Simulation summary

r2SCAN+rVV10 predicts that CrSn3Se6 (space group R3, #146) has an elastic stiffness C11 of 90.3 GPa, an elastic stiffness C12 of 53.1 GPa, an elastic stiffness C13 of 43.3 GPa, an elastic stiffness C33 of 68.3 GPa, an elastic stiffness C44 of 22.4 GPa and an elastic stiffness C14 of -2.9 GPa.
DFT-r2SCAN predicts that Dy2ZnS4 (space group Pnma, #62) has an elastic stiffness C11 of 101 GPa, an elastic stiffness C12 of 52.4 GPa, an elastic stiffness C13 of 52.4 GPa, an elastic stiffness C22 of 112 GPa, an elastic stiffness C23 of 52.7 GPa and an elastic stiffness C33 of 123 GPa.